{"compound": "clean Ru(0001)", "system": "reaction Ru(dmbd)(CO)3 → C9H9O3Ru* + H* (by C-H scission; Ru(dmbd)(CO)3 = tricarbonyl(2,3-dimethylbutadiene)ruthenium) at a full inhibitor layer of aniline (bound by aniline → C6H6N* + ½ H2; 1.9 per nm²), cell footprint 1.57 nm², gas pressure set to 10 Pa", "method": "transition-state theory on rev-vdW-DF2//r2SCAN+rVV10", "remark": "not checked against measurements; an unconfirmed saddle; other bonds change too; with estimated vibrations", "lg(r_net / s⁻¹) per site, competing pathways excluded, T = 150 °C": 4.2, "lg(r_net / s⁻¹) per site, competing pathways excluded, T = 250 °C": 4.1, "lg(r_net / s⁻¹) per site, competing pathways excluded, T = 350 °C": 4.1}
{"compound": "gas-phase dissociation TaCpCl4⁻ → TaCl4⁻ + Cp", "method": "ωB97M-V//ωB97X-D3(BJ)", "remark": "not checked against measurements; a ground state's spin is unsure", "ΔE_diss(0 K) [eV]": 3.39}